Calculated properties

## amorphous SiO2 on amorphous InGaZnO4 (model 2), C on O's site with added F (charge +5; 4.4 Å into the amorphous InGaZnO4 from the interface; nearest its centre are O at 1.6 Å, C at 1.8 Å and F at 1.8 Å) in a stack
PBEsol on HSE06 geometries results
remark: atoms' shifts narrowly missed their lab check; one small model of the interface; includes a wider rearrangement of the stack; an unsure alignment; atoms move off their sites
change in initial-state Ga 2p binding energy caused by the defect at one atom 3.7 Å from its centre: 0.86 eV
change in initial-state Ga 2p binding energy caused by the defect at one atom 3.9 Å from its centre: 0.52 eV
change in initial-state O 1s binding energy caused by the defect at one atom 4.2 Å from its centre: 0.73 eV
change in initial-state O 1s binding energy caused by the defect at one atom 4.4 Å from its centre: 0.71 eV
change in initial-state Zn 2p binding energy caused by the defect at one atom 4.5 Å from its centre: 0.45 eV